γ′-trinickel aluminide(110) surface in Pm-3m / r²SCAN / surface energy 2.46 J m-2
Lu3ScS6 in R3, (01-12) surface / r²SCAN / surface energy 0.65 J m-2